Calculated properties

(31-1)-oriented HfNbC2 surface (space group C2/m, monoclinic) by RPBE (remark: on (31−1), C next to C and Hf, O to Nb) → energy of CO's fragments side by side in RPBE 1.06 eV
Sr8Cr7O28(SO4) (space group P1), (111) surface, no spin by r²SCAN → surface energy 0.37 J/m²
Sc5Zr3N8 (space group R-3m, rhombohedral) by r²SCAN → shear modulus 175 GPa, Young's modulus 420 GPa
(001)-oriented Hf2GeAs3 surface (space group P-4m2, tetragonal) by the study of adsorption in HSE06+D4 (starting from r²SCAN's structures) → adsorption energy of H by HSE06+D4 -0.52 eV, adsorption energy of H less that of N by HSE06+D4 -1.03 eV
(SF6)(SeF6)11 (space group P-3, trigonal) by optB86b-vdW → density 3.24 g/cm³, energy above competing phases 1 meV/atom
SrZnOS (strontium zinc oxysulfide) (space group P6_3mc, hexagonal) by r²SCAN → net magnetic moment 0.00 μB per atom
tellurobismuthite (dibismuth tritelluride) by HSE06 with spin-orbit coupling → excess of the least direct gap over the band gap by HSE06 with spin-orbit coupling 0.11 eV, narrowing of HSE06's band gap by spin-orbit coupling 0.77 eV
BaGe4O9 (barium tetragermanate) (space group P321, trigonal) by r²SCAN → density 5.10 g/cm³, energy above competing phases -35 meV/atom, cohesive energy 5.18 eV/atom [expt.: BaGe4O9 (hexagonal): density = 5.09 g/cm³]
Ta2MoN2 (space group I4/mmm, tetragonal) by r²SCAN → volume 11.7 Å³ per atom
La9Al3N2 (space group P4/mmm) by r²SCAN → calculated band gap 0.00 eV
CaNi3 (space group R-3m) by r²SCAN → root-mean-square Fermi velocity 2.76 10⁵ m/s, plasma frequency along a 3.28 eV, plasma frequency along b 3.28 eV, plasma frequency along c 2.69 eV
SrCoRuO5 (space group P2_1/c, monoclinic) by r²SCAN+U → calculated band gap 0.92 eV
MgGa(HPO4)(PO4)·2H2O (space group P21) by r²SCAN+rVV10 → density 2.90 g/cm³, energy above competing phases 11 meV/atom, cohesive energy 4.73 eV/atom
CoB2O4 (cobalt metaborate) (space group C2/c, monoclinic) by r²SCAN+U → net magnetic moment 0.00 μB per atom
CsK2Cu3As2 (space group R-3m) by r²SCAN → shear modulus 14 GPa, Young's modulus 36 GPa
6H-BaFeO3 (space group P63/mmc) by r²SCAN → elongation of the equilibrium shape 1.07, flatness of the equilibrium shape 1, mean surface energy of the equilibrium shape 0.90 J/m², formation energy of a 5 nm particle -2.150 eV per atom, sphericity of the equilibrium shape 0.93
HgTl6 (space group R-3) by r²SCAN+rVV10 → calculated band gap 0.00 eV
Y8TiSi7O28 (space group P1, triclinic), spin-unpolarized by r²SCAN → formation energy -3.51 eV per atom
SrPbO3 (strontium metaplumbate) (space group Imma, orthorhombic) by r²SCAN+rVV10 → shear modulus 49 GPa, Young's modulus 129 GPa
HfPd4Au4 (space group I4/mmm), (210) surface by RPBE → surface energy 0.92 J/m²
LuIn3Al8Sb12 (space group P1, triclinic) by HSEsol → volume 30.7 Å³ per atom
(013)-oriented Y2ThN surface (space group Immm, orthorhombic) by r²SCAN+rVV10 → work function 3.55 eV
Al2GeTe (space group I-42d, tetragonal), Zn-for-Al substitution by the study of a defect (r²SCAN, against HSE06's band edges) → defect's formation energy in mid-gap, under the growth that favours it 0.43 eV
BeCdGe2P4 (space group I-4, tetragonal) by HSE06 → calculated least direct gap 2.01 eV, calculated band gap with spin-orbit coupling 1.69 eV